Computed values

nickel–cadmium neutral-atom pair in isolation, lowest electronic state found, relative to the separated-atom limit by scalar-relativistic Hartree-Fock (remark: not checked against measurements) → E$_{int}$ at R = 1.3 Å 43.99 eV, E$_{int}$ at R = 1.4 Å 29.34 eV, E$_{int}$ at R = 1.5 Å 19.93 eV, E$_{int}$ at R = 1.6 Å 13.82 eV, E$_{int}$ at R = 1.8 Å 6.988 eV, E$_{int}$ at R = 2 Å 3.897 eV
one added water molecule (whole or as two hydroxyls) in amorphous InGaZnO4 (cooled at 3 K/ps), at a site beside a void where it rests at charge 0 as two hydroxyls, with O bonded to Ga at 1.90 Å, In at 2.29 Å, and O bonded to Ga at 1.99 Å, Ga at 2.05 Å, Zn at 2.21 Å by HSE06 (relaxed in HSE06) (remark: a learned potential made the glass; not checked against measurements, and a related check on crystals missed; one site in one model) → total energy of the two-hydroxyl configuration minus that of the molecular configuration -0.43 eV
clean Mo(110), reaction MoCl5 → MoCl4* + Cl* at a full inhibitor layer of N,N-dimethylaniline (bound by PhNMe2 → C8H10N* + ½ H2; 2.0 per nm²), less one molecule per cell,, 10 Pa gas pressure, 1.54 nm² cell by transition-state theory on rev-vdW-DF2//r2SCAN+rVV10 (remark: not checked against measurements; an upper limit; other bonds change too; with estimated vibrations) → base-10 logarithm of the per-site net rate in s⁻¹ at 250 °C, assuming no competing reactions 4.1, base-10 logarithm of the per-site net rate in s⁻¹ at 400 °C, assuming no competing reactions 4.1, base-10 logarithm of the per-site net rate in s⁻¹ at 550 °C, assuming no competing reactions 4.0
SiO$_{2}$/Si$_{3}$N$_{4}$ interface model 2, Si atom (bonded to 2 O at 1.61 to 1.65 Å and 2 N at 1.72 to 1.76 Å; 0.4 Å into the amorphous SiO2 from the interface) in a stack by DFT-HSE06 (remark: one small model of the interface) → ground-state IAO charge of Si 1.67 e
wurtzite Al0.75Sc0.25N with In on 12.5% of the cation sites, stress-free, one quasi-random Al30Sc12In6N48 cell, single domain by DFT-r2SCAN (remark: not checked against measurements) → piezoelectric stress constant e33 1.95 C/m2, piezoelectric stress constant e31 -0.65 C/m2, piezoelectric stress constant e15 -0.29 C/m2, piezoelectric modulus e$_{31}$,f of a laterally clamped film -1.62 C/m2
an isolated pair of neutral K and Ge atoms, lowest electronic state found, relative to the separate atoms by scalar-relativistic PBE0 (remark: not checked against measurements) → E$_{int}$ at R = 1.8 Å 5.094 eV, E$_{int}$ at R = 2 Å 2.459 eV, E$_{int}$ at R = 2.2 Å 0.675 eV, E$_{int}$ at R = 2.4 Å -0.489 eV, E$_{int}$ at R = 2.6 Å -1.117 eV
a-In-Ga-O (cation ratio In:Ga = 1:2), O atom (bonded to 2 In and 1 Ga; 2.60 Å from the defect) at an O vacancy (charge +2; the missing O was bonded to 4 In; nearest metals In at 2.0 Å, In at 2.2 Å, In at 2.5 Å, Ga at 3.2 Å and In at 3.5 Å) by DFT-r2SCAN (remark: such values missed their lab check; a learned potential made the glass; includes a lasting rearrangement of the glass) → oxygen-17 quadrupolar coupling C_Q 4.69 MHz, EFG asymmetry parameter η 0.19
single gas-phase pair of neutral Be atoms, spin-polarized (unrestricted), lowest state found by scalar-relativistic r2SCAN → S² expectation value at an internuclear distance of 0.6 Å 2.03, S² expectation value at an internuclear distance of 0.7 Å 2.05, S² expectation value at an internuclear distance of 0.8 Å 2.07, S² expectation value at an internuclear distance of 0.9 Å 2.09, S² expectation value at an internuclear distance of 1 Å 2.10, S² expectation value at an internuclear distance of 1.1 Å 2.07
Si(001)-(2×1):H, reaction Si2H6(g) + H* → Si2H5* + H2(g) (exchange with a surface group; the molecule's Si atom gives one of its own H atoms to the leaving group, and takes the surface's) at a surface Si atom, slab model with a 2.36 nm² lateral cell by r2SCAN+rVV10 (remark: not checked against measurements) → activation energy with respect to the adsorbed reactant 2.18 eV, TS energy vs. separated reactants 1.84 eV, barrier for the back reaction of the adsorbed products 2.19 eV, overall reaction barrier, maximum energy rise from any state to a subsequent state, including product desorption 2.18 eV
the gas-phase dissociative ionization e⁻ + GeMe(vinyl) → Ge(vinyl) + CH3⁺ + 2 e⁻ by r2SCAN-D4//ωB97X-D3(BJ) (remark: not checked against measurements) → thermodynamic energy threshold E$_{thr}$ at 0 K 12.70 eV
Al$_{3}$Nb (I4/mmm), off-center F_Al, Al 2b site, D0_22 structure by DFT-r2SCAN (remark: not checked against measurements) → relative formation energy of F (most stable site = 0) under extreme Al-rich conditions, at which a native defect forms at no energy cost 3.61 eV, relative formation energy of F (most stable site = 0) under extreme Nb-rich conditions, at which a native defect forms at no energy cost 0.04 eV, ΔE$_{f}$ relative to the most stable F site (midpoint chemical potentials) 1.42 eV
WS$_{2}$ (2H polytype, P63/mmc) containing 7.7×10²⁰ N atoms per cm³ on 2.08% of its S lattice sites, layered bulk, periodic dopants (q = 0), undoped r2SCAN+rVV10 cell, w/o SOC by r2SCAN on r2SCAN+rVV10 geometries (remark: not checked against measurements) → energy of the VBM above the Fermi level for the undoped host at the same hole concentration, assuming rigid bands 0.424 eV, DOS at the Fermi level in the rigid-band approximation (undoped host, same hole density) 3.1e+21 per eV per cm³
potassium–niobium neutral-atom pair in isolation, spin-polarized (unrestricted), lowest state found by scalar-relativistic ωB97M-V (remark: unlike r2SCAN's) → net number of unpaired electrons at 2.4 Å 4, net number of unpaired electrons at 2.6 Å 4
interstitial F in amorphous In-Zn oxide (In:Zn = 5:1), at a site where it rests at charge -1 as a fluoride ion, with F bonded to Zn at 1.94 Å, In at 2.15 Å, Fermi level at the conduction band minimum, against ½F2 by DFT-r2SCAN (remark: a learned potential made the glass; not checked against measurements; one site in one model) → formation energy in charge state -1 -2.84 eV
gadolinium-doped wurtzite AlN (8.33% of cation sites), (0001) film, equibiaxial strain +1%, one SQS realization, cell contents Al$_{44}$Gd$_{4}$N$_{48}$ by DFT-PBEsol (remark: not checked against measurements) → longitudinal bulk acoustic wave velocity along the c axis, open circuit 9.13 km s⁻¹
In-Ga-Zn oxide (amorphous, 2:1:1 metal atomic ratio), In atom (bonded to 6 O at 2.05 to 2.49 Å), no defects, quench #2 by LAK on r2SCAN geometries (remark: such values missed their lab check, which had only other elements; a learned potential made the glass) → ¹¹⁵In C_Q -111 MHz